Zn$_4$SnSiO$_8$ [I$\bar{4}$, #82] was studied in SevenNet-0 (machine-learned potential), where its ΔE$_f$ equals -1.72 eV per atom.

WMo$_2$N$_3$ [P$\bar{3}$m1, #164] (under uniaxial strain of +2% in the [0001] direction) was studied in r2SCAN+rVV10, where its density of states N(E) averaged over approximately E$_F$ ± 0.4 eV equals 0.475 states/eV per atom.

Li$_2$PdH$_4$ [I4/mmm, #139] ((001) plane strained biaxially by -1.5%) was studied in HSE06@PBE, where its calculated direct band gap equals 3.329 eV.

CdTiBi2 [R3m] was studied in PBEsol (remark: doubtful: the gap is so narrow that the bands may be crossed or inverted), where its calculated direct band gap equals 0.495 eV.

Within PBEsol, CuAl2-type Pb$_2$Au is found to have a density of states N(E) averaged over approximately E$_F$ ± 0.2 eV of 0.345 states/eV per atom.

vacancy-ordered double perovskite Rb$_2$SeBr$_6$ was studied in MACE-MPA-0 (machine-learned potential), where its isotropic aggregate V$_P$ equals 2.147 km s⁻¹, its aggregate shear-wave velocity V$_S$ equals 1.142 km s⁻¹ and its Debye temperature from elastic constants equals 115.2 K.

Within PBEsol, anatase-type ZrO2 [I41/amd] (+2% biaxial strain in the (001) plane, other dimensions held) is found to have a total (electronic + ionic) dielectric constant of 18.8. Experiment gives unstrained ZrO2 (phase not stated) a static permittivity of 25 (approximate value).

Within PBE, barium iron niobate [P4/mmm, #123] ([100]–[001] shear strain: +2.4%) is found to have an average nearest-neighbor distance ⟨d$_{NN}$⟩ of 2.151 angstrom, a smallest first-neighbour distance of oxygen of 1.972 angstrom and a largest O–ligand distance in the first coordination shell of 2.016 angstrom.